[r²SCAN-L] IrRhZnSn (space group F-43m, #216): density of states within about 0.2 eV of the Fermi energy = 0.558 states/eV per atom, mean Fermi speed = 3.917 10⁵ m/s